Computed values

Formula, Symmetry, Case, Method, Result
"Ca/1T-SnS2 monolayer with one upper-face S monovacancy (one Ca atom, no substrate)", -, "initial adsorption site, atom arriving from below", r2SCAN+rVV10, "Bader effective charge of Ca, positive for electron loss 1.53 e; Hirshfeld atomic spin moment, Ca 0.00 μB; spin moment of the whole cell (N↑ − N↓) 0.0 μB; shortest calcium–sulfur distance 2.57 Å"
MoSi2 (moly disilicide), I4/mmm, point defect Ca_Mo, r²SCAN, QTAIM atomic charge q(Ca) 1.10 e; local magnetic moment on Ca 0 μB; relaxation volume 13.4 Å^3; closest Ca-Si contact 2.71 Å; closest Ca-Mo contact 3.20 Å